DFT results

Task: estimate the HSE06 on r²SCAN+rVV10 geometries result for Ce-substituted ZrO<sub>2</sub> with the tetragonal P42/nmc structure and an Ce cation fraction of 6.25% (epitaxially strained to the (001) plane of the polar phase at +1% biaxial strain, in its own lowest-energy orientation, single Zr<sub>30</sub>Ce<sub>2</sub>O<sub>64</sub> SQS) (remark: not checked against measurements).
Answer: top of the occupied states relative to that of the polar orthorhombic Pca2_1 film, anion-aligned -0.19 eV and conduction band edge relative to that of the polar Pca21 film, with levels aligned at the anions 0.07 eV

Task: estimate the HSE06 on r²SCAN+rVV10 geometries result for Ti-substituted Pca2₁ HfO<sub>2</sub>, 6.25% of cation sites (epitaxially strained to the (001) plane of the polar phase at -2% biaxial strain, in its own lowest-energy orientation, single Hf<sub>30</sub>Ti<sub>2</sub>O<sub>64</sub> SQS) (remark: not checked against measurements).
Answer: top of the occupied states relative to that of the polar orthorhombic Pca2_1 film, anion-aligned -0.08 eV and conduction band edge relative to that of the polar Pca21 film, with levels aligned at the anions -0.09 eV

Q: What does HSE06 on r²SCAN+rVV10 geometries give for cerium-doped Hf<sub>0.5</sub>Zr<sub>0.5</sub>O<sub>2</sub>, orthorhombic, space group Pbcn (No. 60), 6.25% cation-site doping (epitaxially strained to the (001) plane of the polar phase at -2% biaxial strain, in its own lowest-energy orientation, single Hf<sub>15</sub>Zr<sub>15</sub>Ce<sub>2</sub>O<sub>64</sub> SQS) (remark: not checked against measurements)?
A: The top of the occupied states relative to that of the polar orthorhombic Pca2_1 film, anion-aligned is -0.30 eV and the conduction band edge relative to that of the polar Pca21 film, with levels aligned at the anions is -0.23 eV.

Task: estimate the HSE06 on r²SCAN+rVV10 geometries result for tetragonal (P42/nmc) HfO2 with uncompensated vacancies on 3.12% of the O sites (clamped to the polar phase's (111) plane at -2% biaxial strain, in its own lowest orientation, Hf32O62 cell) (remark: not checked against measurements; the tetragonal cell is distorted, and is tetragonal only on average).
Answer: top of the occupied states relative to that of the polar orthorhombic Pca2_1 film, anion-aligned 0.28 eV and conduction band edge relative to that of the polar Pca21 film, with levels aligned at the anions 0.11 eV

Task: estimate the HSE06 on r²SCAN+rVV10 geometries result for barium-doped ZrO<sub>2</sub> in the polar Pca2_1 phase, Ba on 3.12% of cation sites with compensating V_O on 1.56% of O sites (epitaxially strained to the (111) plane of the polar phase at -3% biaxial strain, in its own lowest-energy orientation, single Zr<sub>31</sub>BaO<sub>63</sub> SQS) (remark: not checked against measurements).
Answer: top of the occupied states relative to that of the polar orthorhombic Pca2_1 film, anion-aligned 0.00 eV and conduction band edge relative to that of the polar Pca21 film, with levels aligned at the anions 0.00 eV

Task: estimate the HSE06 on r²SCAN+rVV10 geometries result for monoclinic HfO<sub>2</sub> (P21/c) (epitaxially strained to the (111) plane of the polar phase at +3% biaxial strain, in its own lowest-energy orientation) (remark: not checked against measurements).
Answer: top of the occupied states relative to that of the polar orthorhombic Pca2_1 film, anion-aligned -0.15 eV and conduction band edge relative to that of the polar Pca21 film, with levels aligned at the anions -0.34 eV

Q: What does HSE06 on r²SCAN+rVV10 geometries give for Ca-doped tetragonal (P42/nmc) ZrO<sub>2</sub> with Ca on 3.12% of cation sites and compensating vacancies on 1.56% of O sites (epitaxially strained to the (001) plane of the polar phase at -3% biaxial strain, in its own lowest-energy orientation, single Zr<sub>31</sub>CaO<sub>63</sub> SQS) (remark: not checked against measurements)?
A: The top of the occupied states relative to that of the polar orthorhombic Pca2_1 film, anion-aligned is 0.01 eV and the conduction band edge relative to that of the polar Pca21 film, with levels aligned at the anions is 0.34 eV.

Q: What does HSE06 on r²SCAN+rVV10 geometries give for antipolar orthorhombic (Pbca) Hf0.5Zr0.5O2 (clamped to the polar phase's (111) plane at -3% biaxial strain, in its own lowest orientation, one quasi-random Hf16Zr16O64 cell) (remark: not checked against measurements)?
A: The top of the occupied states relative to that of the polar orthorhombic Pca2_1 film, anion-aligned is -0.11 eV and the conduction band edge relative to that of the polar Pca21 film, with levels aligned at the anions is -0.13 eV.

Task: estimate the HSE06 on r²SCAN+rVV10 geometries result for antipolar o-HfO<sub>2</sub> (Pbca) with 3.12% Mg cation substitution compensated by 1.56% vacancies on the O sublattice (epitaxially strained to the (001) plane of the polar phase at +1% biaxial strain, in its own lowest-energy orientation, single Hf<sub>31</sub>MgO<sub>63</sub> SQS) (remark: not checked against measurements).
Answer: top of the occupied states relative to that of the polar orthorhombic Pca2_1 film, anion-aligned -0.08 eV and conduction band edge relative to that of the polar Pca21 film, with levels aligned at the anions 0.08 eV

Task: estimate the HSE06 on r²SCAN+rVV10 geometries result for scandium-doped ZrO<sub>2</sub>, monoclinic P21/c polymorph, 6.25% cation-site substitution, 1.56% of O sites vacant as compensation (epitaxially strained to the (001) plane of the polar phase at 0% biaxial strain, in its own lowest-energy orientation, single Zr<sub>30</sub>Sc<sub>2</sub>O<sub>63</sub> SQS) (remark: not checked against measurements).
Answer: top of the occupied states relative to that of the polar orthorhombic Pca2_1 film, anion-aligned -0.09 eV and conduction band edge relative to that of the polar Pca21 film, with levels aligned at the anions -0.01 eV

Task: estimate the HSE06 on r²SCAN+rVV10 geometries result for antipolar o-Hf<sub>0.5</sub>Zr<sub>0.5</sub>O<sub>2</sub> (Pbca) with 6.25% Gd cation substitution compensated by 1.56% vacancies on the O sublattice (epitaxially strained to the (111) plane of the polar phase at 0% biaxial strain, in its own lowest-energy orientation, single Hf<sub>15</sub>Zr<sub>15</sub>Gd<sub>2</sub>O<sub>63</sub> SQS) (remark: not checked against measurements; 4f levels left out).
Answer: top of the occupied states relative to that of the polar orthorhombic Pca2_1 film, anion-aligned -0.09 eV and conduction band edge relative to that of the polar Pca21 film, with levels aligned at the anions 0.08 eV

Task: estimate the HSE06 on r²SCAN+rVV10 geometries result for the antipolar o-phase of ZrO<sub>2</sub> with space group P 2_1/b 2_1/c 2_1/a (Pbca) (epitaxially strained to the (111) plane of the polar phase at -3% biaxial strain, in its own lowest-energy orientation) (remark: not checked against measurements).
Answer: top of the occupied states relative to that of the polar orthorhombic Pca2_1 film, anion-aligned -0.10 eV and conduction band edge relative to that of the polar Pca21 film, with levels aligned at the anions -0.16 eV